Computed values

DFT-r2SCAN gives Ba3SrAg8As8 (I4/mmm) (remark: doubtful: it includes the strain energy of another functional's geometry) an enthalpy of mixing ΔH$_{mix}$ from the I4/mmm end members BaAg$_2$As$_2$ and SrAg$_2$As$_2$ of 3.585 meV/atom.